{"formula": "Ca2Pt2GaSn3", "sg": "Cm", "case": "at 0.5 GPa", "xc": "r2SCAN meta-GGA", "longest distance from Ca to its first shell of neighbours [Å]": 3.840, "change in volume [%]": -0.751}
{"formula": "SrCaPd2Al4Si2", "sg": "C2", "case": "biaxial ε∥ = +2.4%, (100) plane", "xc": "r2SCAN meta-GGA", "longest distance from Ca to its first shell of neighbours [Å]": 3.652, "strain normal to the (100) plane [%]": -2.105}
{"formula": "CaN6", "sg": "Fddd", "case": "biaxial ε∥ = -2.4%, (100) plane", "xc": "HSE06 hybrid DFT", "longest distance from Ca to its first shell of neighbours [Å]": 2.615, "strain normal to the (100) plane [%]": 1.769}
{"formula": "Ca2N2Br", "sg": "C2/c", "case": "biaxial ε∥ = -0.5%, (010) plane", "xc": "r2SCAN meta-GGA", "longest distance from Ca to its first shell of neighbours [Å]": 2.700, "strain normal to the (010) plane [%]": 0.459}
{"formula": "BaCaPb", "sg": "Pnma", "case": "-1.5% biaxial strain in the (100) plane", "xc": "r2SCAN meta-GGA", "longest distance from Ca to its first shell of neighbours [Å]": 3.319, "strain normal to the (100) plane [%]": 0.957}
{"formula": "BaCaGeS4", "sg": "P21/m", "case": "uniaxially strained by -2% along [100]", "xc": "r2SCAN meta-GGA", "longest distance from Ca to its first shell of neighbours [Å]": 2.961, "mean transverse strain [%]": 0.520}
{"formula": "ordered Ba0.5Ca0.5Pb2", "sg": "Pnma", "case": "biaxial ε∥ = +3%, (010) plane", "xc": "r2SCAN meta-GGA", "longest distance from Ca to its first shell of neighbours [Å]": 3.913, "strain normal to the (010) plane [%]": -2.222}
{"formula": "CaAu5Si2", "sg": "Immm", "xc": "r2SCAN meta-GGA", "longest distance from Ca to its first shell of neighbours [Å]": 3.848}
{"formula": "Ca2Pt2In", "sg": "C2/c", "case": "biaxial ε∥ = +0.5%, (100) plane", "xc": "r2SCAN meta-GGA", "longest distance from Ca to its first shell of neighbours [Å]": 3.768, "strain normal to the (100) plane [%]": -0.515}